PET-OMAD-S (machine-learned potential) predicts that cubic Ru4AlSn3 (space group Im-3m) has a mean atomic volume of 15 Å³/atom. BEEF-vdW gives orthorhombic Rb2Na2TiSe4 (space group C222) a mean atomic volume of 36 Å³/atom.